Computed values

polar orthorhombic (Pca21) HfO₂ with Y on 6.25% of the cation sites and compensating vacancies on 1.56% of the O sites, (111)-oriented film, ε = 0% (biaxial), one Hf₃₀Y₂O₆₃ special quasirandom structure, monodomain, x1 along the long cell axis, x3 along P referenced to fluorite by r2SCAN (remark: not checked against measurements) → elastic constant C11 367 GPa, elastic constant C22 397 GPa, elastic constant C33 396 GPa, elastic constant C23 129 GPa, elastic constant C13 110 GPa, elastic constant C12 143 GPa
C (carbon) (Fd3̄m), aluminum-vacancy complex, q = -3 by r2SCAN (remark: such values missed their lab check) → initial-state C 1s binding-energy shift from the perfect crystal (mean over 6 atoms 2.0 Å from the defect's centre) -4.89 eV, initial-state C 1s binding-energy shift from the perfect crystal (mean over 9 atoms 2.7 Å from the defect's centre) -2.55 eV
Co + Sn system (two neutral atoms in free space), lowest electronic state found, unrestricted calculation by scalar-relativistic CCSD(T) (remark: unlike r2SCAN's) → net number of unpaired spins (0.7 Å apart) 1
4H-carborundum, complex of substitutional nitrogen on the carbon site and substitutional phosphorus on the carbon site, 4H polytype, charge 0, on the C site with 4 Si at 1.89 Å and the C site with 4 Si at 1.88 to 1.90 Å, atom: N with 4 Si at 1.82 to 1.97 Å, part of the defect by r2SCAN ΔSCF (remark: such values missed their lab check) → core-level N 1s binding-energy shift (relative to N on C's site at charge +1) -1.37 eV, initial-state part of the N 1s shift (relative to N on C's site at charge +1) -1.14 eV, final-state (screening) part of the N 1s shift (relative to N on C's site at charge +1) -0.23 eV